Simulation summary

SrBiSe3 (C2/m) was studied in r2SCAN shifted to the HSE06 gap with spin–orbit coupling, where its direct absorption coefficient at 589 nm equals 24 per μm. Within r2SCAN+rVV10 shifted to the HSE06 gap, AlTeS3 (#14) is found to have a direct absorption coefficient at 589 nm of 17 per μm. Within r2SCAN shifted to the HSE06 gap, Rb4HgF7 (C2/m) is found to have a direct absorption coefficient at 589 nm of 15 per μm. Within r2SCAN+rVV10 shifted to the HSE06 gap, KNbI3Cl3 (#160) is found to have a direct absorption coefficient at 589 nm of 19 per μm. KFePuS3 (potassium iron plutonium sulfide) (#11) was studied in r2SCAN+rVV10 shifted to the HSE06 gap, where its direct absorption coefficient at 589 nm equals 14 per μm. RbKUS4 (rubidium potassium uranium sulfide) (#63) was studied in r2SCAN+rVV10 shifted to the HSE06 gap, where its direct absorption coefficient at 589 nm equals 24 per μm. Co2Ti3P6TeO24 (#146) was studied in r2SCAN+U shifted to the HSE06 gap, where its direct absorption coefficient at 589 nm equals 12 per μm. Within r2SCAN+rVV10 shifted to the HSE06 gap, SiTe (C2) is found to have a direct absorption coefficient at 589 nm of 15 per μm. V3Si2O8 (#7) was studied in r2SCAN+U shifted to the HSE06 gap, where its direct absorption coefficient at 589 nm equals 60 per μm. Within r2SCAN+rVV10 shifted to the HSE06 gap, PdPuCl6 (palladium plutonium chloride) (#12) is found to have a direct absorption coefficient at 589 nm of 5.0 per μm. Within r2SCAN shifted to the HSE06 gap, barium ruthenium trioxide (#156) is found to have a direct absorption coefficient at 589 nm of 36 per μm. Within r2SCAN+rVV10 shifted to the HSE06 gap, RuBrCl5 (#15) is found to have a direct absorption coefficient at 589 nm of 13 per μm. Within r2SCAN+rVV10 shifted to the HSE06 gap, FrRbAs3 (francium rubidium arsenide) (#69) is found to have a direct absorption coefficient at 589 nm of 27 per μm. SrTiH5 (strontium titanium hydride) (#62) was studied in r2SCAN shifted to the HSE06 gap, where its direct absorption coefficient at 589 nm equals 29 per μm. Within r2SCAN shifted to the HSE06 gap, AlTi3S6 (aluminum titanium sulfide) (#2) is found to have a direct absorption coefficient at 589 nm of 37 per μm. Ca3PbTe4 (calcium lead telluride) (#47) was studied in r2SCAN shifted to the HSE06 gap with spin–orbit coupling, where its direct absorption coefficient at 589 nm equals 20 per μm. Within r2SCAN+rVV10 shifted to the HSE06 gap, PbGd2Br2 (P-3m1) is found to have a direct absorption coefficient at 589 nm of 22 per μm. Within r2SCAN shifted to the HSE06 gap, Ag3PdF6 (silver palladium fluoride) (#69) is found to have a direct absorption coefficient at 589 nm of 39 per μm. Within r2SCAN+rVV10 shifted to the HSE06 gap, NiN2S2 (#12) is found to have a direct absorption coefficient at 589 nm of 52 per μm. Within r2SCAN shifted to the HSE06 gap, SrMnHfN3 (strontium manganese hafnium nitride) (#11) is found to have a direct absorption coefficient at 589 nm of 5.3 per μm. Rb3TlTe4 (rubidium thallium telluride) (#71) was studied in r2SCAN shifted to the HSE06 gap with spin–orbit coupling, where its direct absorption coefficient at 589 nm equals 23 per μm. Within r2SCAN shifted to the HSE06 gap, Tl2CrTi2S6 (thallium chromium titanium sulfide) (#2) is found to have a direct absorption coefficient at 589 nm of 8.4 per μm. Na2AuTeI6 (#1) was studied in r2SCAN+rVV10 shifted to the HSE06 gap, where its direct absorption coefficient at 589 nm equals 21 per μm. C10H4CuN5O2 (P-1) was studied in r2SCAN+rVV10 shifted to the HSE06 gap, where its direct absorption coefficient at 589 nm equals 5.6 per μm.